First-principles data

rSCAN run on C40 CrSi2 finished: electron band mass = 0.89 m_0 [measured: electron mass = 7 m_e (C40, density-of-states, approximate)]
mBJ run on MgCdPb2O4 (space group Pm) finished: electron band mass = 0.65 m_0
DFT-PBEsol run on GeSi3O8 (space group P3), +1.6% uniaxial strain parallel to [0001] finished: electron band mass = 0.63 m_0
DFT (LDA) run on InGa2AlO6 (space group R3) finished: electron band mass = 0.25 m_0